Simulation summary

At the HSE06 ΔSCF on r2SCAN geometries level, an O atom (neighbours Ga at 1.93 Å (which has 4 O), Ga at 2.02 Å (4 O), Zn at 2.07 Å (5 O), In at 2.30 Å (5 O); 2.9 Å from the defect) at an O vacancy (charge +2; the missing O was bonded to 2 Ga and 1 Zn; nearest metals Zn at 2.2 Å, Ga at 2.3 Å, Ga at 2.6 Å, Zn at 3.3 Å and Zn at 3.5 Å) in amorphous phase of In-Ga-Zn-O with 1:2:1 cation stoichiometry (remark: not checked against measurements; a learned potential made the glass; without the cell's charged background, about 0.2 eV higher per unit of positive charge) shows a ΔBE(O 1s) relative to the O mean in the defect-free film of 0.71 eV.

At the HSE06 hybrid DFT level, hydrogen interstitial (H_i) in amorphous In-Zn oxide with In:Zn = 5:1 (174-atom sample no. 5, Fermi level at the conduction band minimum, against ½H2) (remark: a learned potential made the glass; not checked against measurements) shows a lowest defect formation energy over all sites, charge state +1 of -1.66 eV and a formation energy at the energetically preferred site for net charge -1, taking only the hydride form for the -1 state of 0.90 eV.

At the r2SCAN meta-GGA level, an In atom (bonded to 5 O; 2.66 Å from the defect) at interstitial H (charge +1; as a hydroxyl; nearest metals In at 2.6 Å, In at 2.7 Å, Ga at 2.8 Å, In at 2.8 Å and Ga at 2.9 Å) in amorphous oxide of In and Ga in the atomic ratio 1:1 (remark: such values missed their lab check, which had only other elements; a learned potential made the glass) shows a quadrupole coupling constant C_Q of ¹¹⁵In of 264 MHz and a quadrupolar asymmetry of 0.25.

According to r2SCAN+rVV10, (Ga, Ta) co-doped monoclinic Hf0.5Zr0.5O2 (P21/c) with 12.5% Ga and 12.5% Ta on the cation sites (stress-free, one quasi-random Hf12Zr12Ga4Ta4O64 cell) has an average Born effective charge of Ga of 3.62 e, an average Born effective charge of Hf of 5.20 e, an average Born effective charge of Zr of 5.26 e, an average Born effective charge of Ta of 6.19 e and an average Born effective charge of O of -2.57 e.